When the yttrium aluminum nitride YAlN<sub>2</sub> in P4/mmm, no. 123 is calculated with DFT-PBEsol, the frequency of the lowest Γ-point optical mode (negative values denote imaginary frequencies) is -310.5 1/cm. We ran MACE-MPA-0 (machine-learned potential) on Ti<sub>2</sub>CSi in Pmmn, no. 59 and found that its frequency of the lowest Γ-point optical mode (negative values denote imaginary frequencies) is -119.2 1/cm. We ran DFT-PBEsol on anatase HfO<sub>2</sub> (+3.6% shear strain between [110] and [001]) and found that its frequency of the lowest Γ-point optical mode (negative values denote imaginary frequencies) is 116.5 1/cm and its orientationally averaged electronic relative permittivity ε<sub>r</sub>,∞ is 4.143. Measurements on unstrained HfO2 (phase not stated) find an electronic permittivity of 4 (refractive index squared). When Mg<sub>2</sub>Hg<sub>2</sub>Se<sub>3</sub>Te in P3m1, no. 156 is calculated with PET-MAD-S 1.6 (machine-learned potential), the frequency of the lowest Γ-point optical mode (negative values denote imaginary frequencies) is 19.54 1/cm. When the zirconium copper silicide ZrCuSi<sub>2</sub> in P4/nmm, no. 129 (-1% biaxial strain in the (001) plane) is calculated with DFT-PBE, the frequency of the lowest Γ-point optical mode (negative values denote imaginary frequencies) is 139.2 1/cm. When In<sub>2</sub>PAs in R-3m, no. 166 is calculated with PW91, the frequency of the lowest Γ-point optical mode (negative values denote imaginary frequencies) is 84.38 1/cm. We ran PET-OMat-S (machine-learned potential) on In<sub>3</sub>BP<sub>4</sub> in Pm, no. 6 and found that its frequency of the lowest Γ-point optical mode (negative values denote imaginary frequencies) is 41.01 1/cm. When Ba2ScTaO6 in P4/mmm is calculated with DFT-PBE, the frequency of the lowest Γ-point optical mode (negative values denote imaginary frequencies) is -107.3 1/cm. When Cd<sub>2</sub>Hg<sub>2</sub>Se<sub>3</sub>Te in Pm, no. 6 is calculated with Stillinger-Weber (force field), the frequency of the lowest Γ-point optical mode (negative values denote imaginary frequencies) is 47.84 1/cm. When a 2D sheet of copper bromide CuBr (on the lattice of CuI) is calculated with DFT-PBE, the frequency of the lowest Γ-point optical mode (negative values denote imaginary frequencies) is -36.54 1/cm. When the tin zinc selenide Sn<sub>2</sub>ZnSe<sub>3</sub> in P-3m1, no. 164 is calculated with DFT-PBE, the frequency of the lowest Γ-point optical mode (negative values denote imaginary frequencies) is -129.2 1/cm. When trigonal Te in P3<sub>2</sub>21, no. 154 (-0.75% biaxial strain in the (0001) plane) is calculated with PET-OMat-S+D3(BJ) (machine-learned potential), the frequency of the lowest Γ-point optical mode (negative values denote imaginary frequencies) is 80.99 1/cm. We ran SevenNet-l3i5 (machine-learned potential) on rock-salt TiN in Fm-3m (+1% uniaxial strain along [001]) and found that its frequency of the lowest Γ-point optical mode (negative values denote imaginary frequencies) is 457.6 1/cm. When dhcp Al is calculated with DFT-PBE, the frequency of the lowest Γ-point optical mode (negative values denote imaginary frequencies) is 74.41 1/cm. We ran PET-OMAD-S (machine-learned potential) on Mg2PbSe2S in Cmc21 and found that its frequency of the lowest Γ-point optical mode (negative values denote imaginary frequencies) is 34.85 1/cm. When L12 PdCu<sub>3</sub> is calculated with PET-OMAD-S (machine-learned potential), the frequency of the lowest Γ-point optical mode (negative values denote imaginary frequencies) is 147.2 1/cm. We ran PET-OMat-S (machine-learned potential) on Al<sub>2</sub>PAs in Cm, no. 8 and found that its frequency of the lowest Γ-point optical mode (negative values denote imaginary frequencies) is 75.37 1/cm. When theta-TaN (+2.4% uniaxial strain along [1-100], other dimensions held) is calculated with MACE-MPA-0 (machine-learned potential), the frequency of the lowest Γ-point optical mode (negative values denote imaginary frequencies) is 397.7 1/cm. When FeCo<sub>7</sub> intermetallic in Cmm2, no. 35 is calculated with MACE-MPA-0 (machine-learned potential), the frequency of the lowest Γ-point optical mode (negative values denote imaginary frequencies) is 110.3 1/cm. We ran DFT-PBEsol on WC-type NbN in P-6m2, no. 187 and found that its frequency of the lowest Γ-point optical mode (negative values denote imaginary frequencies) is 525.2 1/cm. We ran DFT-PBEsol on the sodium lithium fluoride NaLi<sub>2</sub>F<sub>3</sub> in P2/m, no. 10 and found that its frequency of the lowest Γ-point optical mode (negative values denote imaginary frequencies) is -54.61 1/cm. We ran DFT-PBE on In4P2AsSb in Amm2 and found that its frequency of the lowest Γ-point optical mode (negative values denote imaginary frequencies) is 36.93 1/cm. When the copper oxide CuO in P4<sub>2</sub>/mmc, no. 131 (+1.2% uniaxial strain along [001]) is calculated with DFT-PBE, the frequency of the lowest Γ-point optical mode (negative values denote imaginary frequencies) is 174.4 1/cm. We ran PET-OMat-S (machine-learned potential) on ScHg3C in Pm-3m and found that its frequency of the lowest Γ-point optical mode (negative values denote imaginary frequencies) is -72.80 1/cm.